{"compound": "Ni2MnTi3(PO4)6", "space_group": "R3, rhombohedral", "method": "r2SCAN+U", "vibrational free energy (50 K) [meV/atom]": 91, "vibrational free energy (100 K) [meV/atom]": 90, "vibrational free energy (200 K) [meV/atom]": 83, "vibrational free energy (298 K) [meV/atom]": 70, "vibrational free energy (600 K) [meV/atom]": -2, "vibrational free energy (1000 K) [meV/atom]": -149}
{"compound": "Na8TiAs4", "space_group": "Fd-3m, cubic", "method": "DFT (r2SCAN)", "hole Frohlich coupling": 1.84, "hole polaron binding [meV]": 46, "hole polaron mass [m_e]": 1.7, "mean longitudinal polar phonon [meV]": 24}
{"compound": "Cu2Sc2Ge4O13", "space_group": "P21/m", "system": "at 600 K", "method": "DFT (r2SCAN)", "lattice thermal conductivity (a) [W/(m K)]": 1.7, "lattice thermal conductivity (b) [W/(m K)]": 1.9, "lattice thermal conductivity (c) [W/(m K)]": 2.7}
{"compound": "Ga2IrO6", "space_group": "Pnnm, orthorhombic", "method": "DFT (r2SCAN)", "volume [Å³/atom]": 11}